DFT results

## AgIn4Ga2 (Cc)
DFT-r2SCAN results
Ag 4d orbital occupancy per atom: 9.7
normalized first moment of the occupied Ag 4d projected density of states about E<sub>F</sub>: -5.61 eV
In 5s orbital occupancy per atom: 1.3
normalized first moment of the occupied In 5s projected density of states about E<sub>F</sub>: -4.88 eV
In 5p orbital occupancy per atom: 1.7
normalized first moment of the occupied In 5p projected density of states about E<sub>F</sub>: -3.31 eV

## TiNbNi (Fmmm)
DFT-r2SCAN results
Ti 3d orbital occupancy per atom: 2.8
normalized first moment of the occupied Ti 3d projected density of states about E<sub>F</sub>: -1.60 eV
Nb 4d orbital occupancy per atom: 4.4
normalized first moment of the occupied Nb 4d projected density of states about E<sub>F</sub>: -2.03 eV
Ni 3d orbital occupancy per atom: 8.7
normalized first moment of the occupied Ni 3d projected density of states about E<sub>F</sub>: -2.67 eV

## Ba<sub>2</sub>Rh<sub>3</sub>Ir<sub>2</sub>B<sub>4</sub> (Fmmm)
DFT-r2SCAN results
B 2p orbital occupancy per atom: 2.5
normalized first moment of the occupied B 2p projected density of states about E<sub>F</sub>: -3.74 eV

## MgTi<sub>5</sub>Co<sub>6</sub> (Immm)
DFT-r2SCAN results
Ti 3d orbital occupancy per atom: 3.0
normalized first moment of the occupied Ti 3d projected density of states about E<sub>F</sub>: -2.33 eV
Co 3d orbital occupancy per atom: 7.8
normalized first moment of the occupied Co 3d projected density of states about E<sub>F</sub>: -2.40 eV

## La2NiRh3Sn4 (P-4m2)
DFT-r2SCAN results
La 5d orbital occupancy per atom: 2.0
normalized first moment of the occupied La 5d projected density of states about E<sub>F</sub>: -2.32 eV
La 4f orbital occupancy per atom: 0.2
normalized first moment of the occupied La 4f projected density of states about E<sub>F</sub>: -1.63 eV
Ni 3d orbital occupancy per atom: 8.9
normalized first moment of the occupied Ni 3d projected density of states about E<sub>F</sub>: -1.62 eV

## KSrScSi<sub>2</sub>O<sub>7</sub> (P2<sub>1</sub>/c)
DFT-r2SCAN results
O 2p orbital occupancy per atom: 5.2
DOS-weighted average of E − E<sub>VBM</sub> over occupied O 2p states: -2.10 eV

## CuAl2-type AgIn<sub>2</sub>
DFT-r2SCAN results
Ag 4d orbital occupancy per atom: 9.7
normalized first moment of the occupied Ag 4d projected density of states about E<sub>F</sub>: -5.46 eV
In 5s orbital occupancy per atom: 1.3
normalized first moment of the occupied In 5s projected density of states about E<sub>F</sub>: -4.93 eV
In 5p orbital occupancy per atom: 1.9
normalized first moment of the occupied In 5p projected density of states about E<sub>F</sub>: -3.39 eV

## C<sub>4</sub>H<sub>11</sub>Br<sub>2</sub>N (Pnma)
r²SCAN+rVV10 results
Br 4p orbital occupancy per atom: 5.4
DOS-weighted average of E − E<sub>VBM</sub> over occupied Br 4p states: -1.03 eV

## Sc<sub>6</sub>CrSb<sub>2</sub> (P-62m)
DFT-r2SCAN results
Sc 3d orbital occupancy per atom: 1.9
normalized first moment of the occupied Sc 3d projected density of states about E<sub>F</sub>: -1.37 eV
Cr 3d orbital occupancy per atom: 5.1
normalized first moment of the occupied Cr 3d projected density of states about E<sub>F</sub>: -1.72 eV
Sb 5s orbital occupancy per atom: 1.6
normalized first moment of the occupied Sb 5s projected density of states about E<sub>F</sub>: -10.01 eV

## SrAg<sub>5</sub>Sn<sub>2</sub> (Immm)
DFT-r2SCAN results
Ag 4d orbital occupancy per atom: 9.8
normalized first moment of the occupied Ag 4d projected density of states about E<sub>F</sub>: -4.89 eV
Sn 5s orbital occupancy per atom: 1.6
normalized first moment of the occupied Sn 5s projected density of states about E<sub>F</sub>: -7.51 eV
Sn 5p orbital occupancy per atom: 3.4
normalized first moment of the occupied Sn 5p projected density of states about E<sub>F</sub>: -2.52 eV

## lithium hydrosulfide (Ama2)
DFT-r2SCAN results
H 1s orbital occupancy per atom: 0.5
DOS-weighted average of E − E<sub>VBM</sub> over occupied H 1s states: -4.28 eV
S 3p orbital occupancy per atom: 5.0
DOS-weighted average of E − E<sub>VBM</sub> over occupied S 3p states: -1.77 eV

## Fe<sub>5</sub>Si (P4/mmm)
DFT-r2SCAN results
Fe 3d orbital occupancy per atom: 6.8
normalized first moment of the occupied Fe 3d projected density of states about E<sub>F</sub>: -2.61 eV
Si 3p orbital occupancy per atom: 3.1
normalized first moment of the occupied Si 3p projected density of states about E<sub>F</sub>: -4.99 eV